{"formula": "SiC", "sg": "P63mc", "case": "cleavage on the (10-14) plane, 4H polytype, cut between atomic planes 0.16 Å apart, with Si outermost on one side and C on the other", "xc": "DFT-r2SCAN", "remark": "may depend on the slab's thickness", "ideal work of separation (rigid, fully separated) [J/m^2]": 9.409}
{"formula": "tetragonal (P42/nmc) Hf0.5Zr0.5O2 with Mg on 6.25% of the cation sites and W on 6.25% of the cation sites", "case": "stress-free, one quasi-random Hf14Zr14Mg2W2O64 cell", "xc": "r2SCAN+rVV10", "remark": "not checked against measurements; the tetragonal cell is distorted, and is tetragonal only on average", "shortest lattice parameter of the pseudocubic cell [Å]": 5.055, "intermediate pseudocubic lattice parameter [Å]": 5.064, "longest pseudocubic lattice constant [Å]": 5.240}
{"formula": "bixbyite In2O3", "sg": "Ia-3", "case": "C on O's site next to F on O's site, charge -1, C1 symmetry", "xc": "PBEsol at r2SCAN's lattice", "mean C–In distance (defect C to 4 In neighbours) [Å]": 2.131, "mean F–In distance (defect F to 2 In neighbours) [Å]": 2.216}
{"formula": "second transition state in the aqueous oxidation of the Si-Si bond of SiH2(OH)-SiH3 (a cluster model of silicon) by H2O2 with HF", "case": "3 further explicit waters, etchant at 1 mol/L, its parts already together, multistep oxidation; at this point: Si-O forms, Si-Si breaks, O-O breaks and 2 H transfers", "xc": "ωB97M-V/SMD//B3LYP-D4", "WBI(Si–Si_leaving)": 0.74, "IAO partial charge of the central Si [e]": 1.02, "IAO partial charge of the leaving silicon atom [e]": 0.33}
{"formula": "hexagonal La₂O₃", "sg": "P3̄m1, No. 164", "case": "(Be_La–V_La) defect complex, lowest-energy structure on the migration pathway", "xc": "DFT-PBEsol", "remark": "the pair may not be bound; a rival form or path lies close; not checked against measurements", "relaxation volume at charge -4, Fermi level at the top of the valence band [Å3]": 2.0, "defect relaxation volume in charge state -4 at EF = E_CBM [Å3]": 0.7}
{"formula": "Mn substituting for Al at the Σ5 (310)[001] symmetric tilt grain boundary in θ-CuAl2", "case": "with 2.2 solute atoms per square nanometre", "xc": "r2SCAN + Landauer transport", "remark": "this method missed its lab check on pure metals' clean boundaries; may include another fault beside the boundary; what a magnetic solute adds depends strongly on the functional; may not be converged", "spin-up resistance-area product [fΩ m²]": 1.23, "spin-down resistance-area product [fΩ m²]": 1.32}
{"formula": "monoclinic HfO2", "sg": "P21/c", "case": "F on O's site next to In on Hf's site, charge +1, spin 1/2, on the O site with 3 Hf at a mean 2.08 Å, about C1 symmetry, nucleus: Hf with 7 O at 2.04 to 2.20 Å, 2.14 Å from the atom with the most spin", "xc": "r2SCAN on HSE06 geometries", "N↑ − N↓ in the atom's Voronoi cell [electrons]": -0.016}
{"formula": "LaSi₂", "sg": "I4₁/amd, No. 141", "case": "(Nᵢ–V_La) defect complex", "xc": "DFT-r2SCAN", "relaxation volume in a 216-site supercell [Å3]": 5.5, "nearest defect atom–Si distance [Å]": 1.74, "distance from the N defect atom to the center of the vacant site [Å]": 3.55, "net atomic charge of the N defect atom from Bader analysis [e]": -2.25}
{"formula": "cubic Y2O3", "sg": "Ia-3", "case": "Hf on Y's site next to a vacancy of O, charge 0, spin 1/2, on the Y site with 6 O at a mean 2.28 Å, about C1 symmetry, nucleus: Y with 5 O at 2.24 to 2.35 Å, with the most spin", "xc": "DD-PBE0 on HSE06 geometries", "N↑ − N↓ in the atom's Voronoi cell [electrons]": 0.208}
{"formula": "gaseous Ru(CO)3(NH3)", "case": "name: amminetricarbonylruthenium", "xc": "binary-encounter-Bethe (BEB) theory on G0W0 levels//ωB97X-D3(BJ)", "remark": "not checked against measurements", "total electron-impact ionization cross section at 50 eV [Å²]": 18.3, "total electron-impact ionization cross section at 70 eV [Å²]": 19.7, "total electron-impact ionization cross section at 100 eV [Å²]": 19.6, "total electron-impact ionization cross section at 200 eV [Å²]": 16.3, "total electron-impact ionization cross section at 500 eV [Å²]": 9.91, "total electron-impact ionization cross section at 1000 eV [Å²]": 6.10}
{"formula": "β-Si₃N₄(0001) with 6.0 × 10^14 cm⁻² NH₂ and 6.0 × 10^14 cm⁻² NH", "case": "etch step (*N)2SiF2 + HF(g) → (*N)SiF3 + *NH (HF breaking the Si-N back bond; once the site has reacted with 1 HF; the site also has a dative bond to *NH2), cell area 1.50 nm²", "xc": "transition-state theory on RPBE//r2SCAN+rVV10", "remark": "r2SCAN+rVV10 missed its lab check on barriers; a higher saddle may lie on the way", "common logarithm of the reaction frequency per free site in s⁻¹ at 250 °C, gas supplied at 1 Torr": -7.3, "common logarithm of the reaction frequency per free site in s⁻¹ at 600 °C, gas supplied at 1 Torr": -3.4, "base-10 logarithm of the forward rate constant in s⁻¹ at 25 °C, with the adsorbed state as the initial state": -13.3, "base-10 logarithm of the forward rate constant in s⁻¹ at 250 °C, with the adsorbed state as the initial state": -2.2, "base-10 logarithm of the forward rate constant in s⁻¹ at 600 °C, with the adsorbed state as the initial state": 3.7}
{"formula": "bare C54-phase TiSi₂(001)", "case": "Si atom (bonded to 3 H and Cl, and to Ti of the surface) of intact adsorbed SiH3Cl, surface coverage 0.64 nm⁻²", "xc": "r2SCAN ΔSCF on r2SCAN+rVV10 geometries", "remark": "not checked against measurements; the thin slab distorts; the surface is metastable, as it has a lower form; at best metastable, as a reacted form is lower", "Si 2p3/2 CLS (reference: Si bonded to 3 H and Cl in SiH₃Cl gas, WF of the adsorbate-free surface added) [eV]": -3.84, "initial-state part of the Si 2p3/2 shift (relative to Si bonded to 3 H and Cl in gaseous SiH3Cl, after adding the adsorbate-free surface's work function) [eV]": -0.44, "final-state (screening) part of the Si 2p3/2 shift (relative to Si bonded to 3 H and Cl in gaseous SiH3Cl, after adding the adsorbate-free surface's work function) [eV]": -3.40}
{"formula": "amorphous InGaZnO₄ surface with 6.9 OH groups per nm²", "case": "band of the Al-O stretch of OH bonded to Al and In (mixed with the symmetric Al-C stretch of CH3 bonded to Al; 2 modes per cell) at the reacting site after the step O-H* + AlMe3 → O-AlMe2* + CH4, simulation cell of 1.2 nm²", "xc": "rev-vdW-DF2", "remark": "such values missed their lab check in r2SCAN+rVV10; one small patch, and a learned potential made the glass; the product may have lower forms", "intensity-weighted band centre (harmonic) [cm-1]": 499}
{"formula": "HfZrO₄", "sg": "Cmmm, No. 65", "case": "Ag_Zr defect", "xc": "G0W0@r2SCAN + r2SCAN relaxation energies", "remark": "less sure for a partly filled d or f shell; the host's gap may be too narrow; not converged with the cell's size; not checked against measurements", "(2−/3−) triple acceptor level above the valence band [eV]": 2.86}
{"formula": "wurtzite GaN", "sg": "P63mc", "case": "interstitial W, charge +1, spin 1/2, about Cs symmetry, nucleus: Ga with 4 N at 1.89 to 1.98 Å and 1 W at 2.71 Å, 2.71 Å from the atom with the most spin", "xc": "DFT-HSE06", "remark": "the isotropic part lacks core polarization", "A_iso(⁶⁹Ga) [MHz]": -18.0, "anisotropic part (A∥ − a_iso)/2 of the ⁶⁹Ga hyperfine interaction [MHz]": 2.36}
{"formula": "N on As's site with added H near the interface of Al2O3 on As-terminated In0.5Ga0.5As(001)", "case": "d = 3.8 Å into In₀.₅Ga₀.₅As, interface 1: upper As-term. In₀.₅Ga₀.₅As(001)/Al₂O₃", "xc": "DFT-HSE06", "remark": "one site in one model; shallow levels aren't counted", "lowest-energy charge state over the entire In₀.₅Ga₀.₅As bandgap [e]": 1}